Simulation summary

4H-SiC (space group P63mc), Si-site Zn, substitution at the 2b Wyckoff site, 4-fold coordinated by carbon, mean distance 1.89 Å, chemical potentials set to those of the pure elements | rev-vdW-DF2 with HSE06 band edges (remark: not checked against measurements) | formation energy with the Fermi level at midgap: 3.79 eV | thermodynamically stable charge state at EF = E_VBM + Eg/2: -2 e
2H-MoS2, S-site C, μi = μi(pure element) for every species | rev-vdW-DF2 with HSE06 band edges (remark: not checked against measurements) | formation energy with the Fermi level at midgap: 3.79 eV | thermodynamically stable charge state at EF = E_VBM + Eg/2: 0.00 e
monoclinic Al7BN8 (space group Cm), B-site Na, chemically ordered alloy, elemental reservoirs (Δμi = 0 for all species) | r2SCAN with HSE06 band edges (remark: not converged with the cell's size; not checked against measurements) | formation energy with the Fermi level at midgap: 1.53 eV | thermodynamically stable charge state at EF = E_VBM + Eg/2: -2 e
monoclinic HfO2, Mg interstitial, μi = μi(pure element) for every species | rev-vdW-DF2 with HSE06 band edges (remark: a lower state may be missing; not checked against measurements) | formation energy with the Fermi level at midgap: -0.05 eV | thermodynamically stable charge state at EF = E_VBM + Eg/2: 2 e
γ-InSe (space group R3m), Sb on Se's site, on the 3a site with 3 In neighbours at a mean 2.65 Å, with the pure elements as reservoirs | HSE06 (remark: not checked against measurements) | formation energy with the Fermi level at midgap: 1.86 eV | thermodynamically stable charge state at EF = E_VBM + Eg/2: -1 e | ΔEf(q = 0) with the Fermi energy at the VBM: 2.17 eV | ΔEf(q = -1) with the Fermi energy at the VBM: 2.44 eV
romarchite (SnO), Sn-site Y, μi = μi(pure element) for every species | rev-vdW-DF2 with HSE06 band edges (remark: an unsure finite-size correction; not checked against measurements) | formation energy with the Fermi level at midgap: -3.43 eV | thermodynamically stable charge state at EF = E_VBM + Eg/2: 1 e
paratellurite (TeO2), Te-site In, μi = μi(pure element) for every species | rev-vdW-DF2 with HSE06 band edges (remark: not checked against measurements) | formation energy with the Fermi level at midgap: -0.79 eV | thermodynamically stable charge state at EF = E_VBM + Eg/2: -1 e
sinoite (Si2ON2), N-site As, μi = μi(pure element) for every species | HSE06 (remark: not checked against measurements) | formation energy with the Fermi level at midgap: 5.02 eV | thermodynamically stable charge state at EF = E_VBM + Eg/2: 0.00 e | ΔEf(q = +2) with the Fermi energy at the VBM: 3.62 eV | ΔEf(q = +1) with the Fermi energy at the VBM: 4.11 eV | ΔEf(q = 0) with the Fermi energy at the VBM: 5.02 eV | ΔEf(q = -2) with the Fermi energy at the VBM: 16.09 eV
cubic BN (space group F-43m), Cr interstitial, μi = μi(pure element) for every species | HSE06 (remark: a lower state may be missing; a hybrid suits this metal reservoir poorly; not checked against measurements) | formation energy with the Fermi level at midgap: 13.30 eV | thermodynamically stable charge state at EF = E_VBM + Eg/2: 1 e | ΔEf(q = +3) with the Fermi energy at the VBM: 8.84 eV | ΔEf(q = +2) with the Fermi energy at the VBM: 8.95 eV | ΔEf(q = +1) with the Fermi energy at the VBM: 10.41 eV | ΔEf(q = 0) with the Fermi energy at the VBM: 13.40 eV
zincite (ZnO), C interstitial, μi = μi(pure element) for every species | HSE06 (remark: a lower state may be missing; not checked against measurements) | formation energy with the Fermi level at midgap: 3.15 eV | thermodynamically stable charge state at EF = E_VBM + Eg/2: 4 e | ΔEf(q = +4) with the Fermi energy at the VBM: -1.94 eV | ΔEf(q = +2) with the Fermi energy at the VBM: 0.87 eV | ΔEf(q = +1) with the Fermi energy at the VBM: 2.67 eV
2H-WSe2 (space group P63/mmc), interstitial Fe, with the pure elements as reservoirs | HSE06 (remark: a lower state may be missing; a hybrid suits this metal reservoir poorly; not checked against measurements) | formation energy with the Fermi level at midgap: 2.05 eV | thermodynamically stable charge state at EF = E_VBM + Eg/2: 1 e | ΔEf(q = +2) with the Fermi energy at the VBM: 1.27 eV | ΔEf(q = +1) with the Fermi energy at the VBM: 1.30 eV | ΔEf(q = 0) with the Fermi energy at the VBM: 2.71 eV
rutile (TiO2), Ti-site Ir, μi = μi(pure element) for every species | r2SCAN with HSE06 band edges (remark: not checked against measurements) | formation energy with the Fermi level at midgap: 7.72 eV | thermodynamically stable charge state at EF = E_VBM + Eg/2: 0.00 e
wurtzite AlN, Al-site La, μi = μi(pure element) for every species | rev-vdW-DF2 with HSE06 band edges (remark: not converged with the cell's size; not checked against measurements) | formation energy with the Fermi level at midgap: 3.38 eV | thermodynamically stable charge state at EF = E_VBM + Eg/2: 0.00 e
antiferroelectric PbZrO3, Pb-site Mg, 4-fold oxygen-coordinated 4g site, mean bond distance 2.50 Å, atomic chemical potentials fixed at their elemental reference values | r2SCAN with HSE06 band edges (remark: not checked against measurements) | formation energy with the Fermi level at midgap: -2.12 eV | thermodynamically stable charge state at EF = E_VBM + Eg/2: 0.00 e
orthorhombic Ta3N5, Ta-site Cr, site 8f (6 N, ⟨d⟩ = 2.09 Å), chemical potentials of the pure elements | r2SCAN with HSE06 band edges (remark: not checked against measurements) | formation energy with the Fermi level at midgap: 3.60 eV | thermodynamically stable charge state at EF = E_VBM + Eg/2: -1 e
alpha-Al2O3, Al-site Rh, μi = μi(pure element) for every species | rev-vdW-DF2 with HSE06 band edges (remark: not checked against measurements) | formation energy with the Fermi level at midgap: 6.71 eV | thermodynamically stable charge state at EF = E_VBM + Eg/2: 0.00 e
monoclinic YAl3N4 (space group Cm), Al-site Zr, chemically ordered alloy, 2a site, 4 N neighbors, mean bond length 1.95 Å, elemental reservoirs | rev-vdW-DF2 with HSE06 band edges (remark: not checked against measurements) | formation energy with the Fermi level at midgap: -0.74 eV | thermodynamically stable charge state at EF = E_VBM + Eg/2: 1 e
tetragonal ZrO2, Mg interstitial, μi = μi(pure element) for every species | HSE06 (remark: a lower state may be missing; not checked against measurements) | formation energy with the Fermi level at midgap: -0.59 eV | thermodynamically stable charge state at EF = E_VBM + Eg/2: 2 e | ΔEf(q = +2) with the Fermi energy at the VBM: -6.33 eV | ΔEf(q = +1) with the Fermi energy at the VBM: -1.06 eV
ferroelectric LiNbO3, P interstitial, μi = μi(pure element) for every species | rev-vdW-DF2 with HSE06 band edges (remark: a lower state may be missing; an unsure finite-size correction; not checked against measurements) | formation energy with the Fermi level at midgap: -2.40 eV | thermodynamically stable charge state at EF = E_VBM + Eg/2: 5 e
zinc-blende AlP, Al-site Fe, μi = μi(pure element) for every species | HSE06 (remark: a hybrid suits this metal reservoir poorly; not checked against measurements) | formation energy with the Fermi level at midgap: 1.76 eV | thermodynamically stable charge state at EF = E_VBM + Eg/2: 0.00 e | ΔEf(q = 0) with the Fermi energy at the VBM: 1.76 eV | ΔEf(q = -1) with the Fermi energy at the VBM: 2.94 eV
rhombohedral ZnInGaO4 (space group R3m), Zn-site Sc, μi = μi(pure element) for every species | r2SCAN with HSE06 band edges (remark: not checked against measurements) | formation energy with the Fermi level at midgap: -5.97 eV | thermodynamically stable charge state at EF = E_VBM + Eg/2: 1 e
cubic CeO2, Ce-site Nb, μi = μi(pure element) for every species | r2SCAN with HSE06 band edges (remark: not checked against measurements) | formation energy with the Fermi level at midgap: 1.95 eV | thermodynamically stable charge state at EF = E_VBM + Eg/2: 1 e
α-quartz GeO2 (space group P3121), As on Ge's site, with the pure elements as reservoirs | HSE06 (remark: not checked against measurements) | formation energy with the Fermi level at midgap: 1.33 eV | thermodynamically stable charge state at EF = E_VBM + Eg/2: 1 e | ΔEf(q = +1) with the Fermi energy at the VBM: -1.60 eV | ΔEf(q = -1) with the Fermi energy at the VBM: 7.29 eV
rock-salt MgO, H interstitial, μi = μi(pure element) for every species | r2SCAN with HSE06 band edges (remark: not checked against measurements) | formation energy with the Fermi level at midgap: 1.90 eV | thermodynamically stable charge state at EF = E_VBM + Eg/2: 1 e
zinc-blende InP (space group F-43m), In-site Sn, μi = μi(pure element) for every species | HSE06 (remark: not checked against measurements) | formation energy with the Fermi level at midgap: 0.46 eV | thermodynamically stable charge state at EF = E_VBM + Eg/2: 1 e | ΔEf(q = +1) with the Fermi energy at the VBM: -0.24 eV
2H-MoSe2, Se-site S, μi = μi(pure element) for every species | rev-vdW-DF2 with HSE06 band edges (remark: not checked against measurements) | formation energy with the Fermi level at midgap: -0.37 eV | thermodynamically stable charge state at EF = E_VBM + Eg/2: 0.00 e
beta-Ga2O3 (space group C2/m), Ni interstitial, μi = μi(pure element) for every species | r2SCAN with HSE06 band edges (remark: a lower state may be missing; not checked against measurements) | formation energy with the Fermi level at midgap: 1.54 eV | thermodynamically stable charge state at EF = E_VBM + Eg/2: 2 e
rhombohedral BaTiO3 (space group R3m), Hf on Ba's site, with the pure elements as reservoirs | rev-vdW-DF2 with HSE06 band edges (remark: not checked against measurements) | formation energy with the Fermi level at midgap: -0.47 eV | thermodynamically stable charge state at EF = E_VBM + Eg/2: 2 e
diamond cubic Si (space group Fd-3m), Ru interstitial, μi = μi(pure element) for every species | rev-vdW-DF2 with HSE06 band edges (remark: a lower state may be missing; not checked against measurements) | formation energy with the Fermi level at midgap: 1.80 eV | thermodynamically stable charge state at EF = E_VBM + Eg/2: 0.00 e
α-GeTe (space group R3m), Cl on Te's site, with the pure elements as reservoirs | HSE06 (remark: not checked against measurements) | formation energy with the Fermi level at midgap: 0.02 eV | thermodynamically stable charge state at EF = E_VBM + Eg/2: 1 e | ΔEf(q = +1) with the Fermi energy at the VBM: -0.35 eV
rhombohedral Sb2Te3 (space group R-3m), As on Te's site, on the 6c site with 3 Sb neighbours at a mean 3.00 Å, with the pure elements as reservoirs | rev-vdW-DF2 with HSE06 band edges (remark: an unsure finite-size correction; not checked against measurements) | formation energy with the Fermi level at midgap: 0.23 eV | thermodynamically stable charge state at EF = E_VBM + Eg/2: -1 e
C (space group Fd-3m), interstitial F, with the pure elements as reservoirs | r2SCAN with HSE06 band edges (remark: a lower state may be missing; not checked against measurements) | formation energy with the Fermi level at midgap: 10.67 eV | thermodynamically stable charge state at EF = E_VBM + Eg/2: 1 e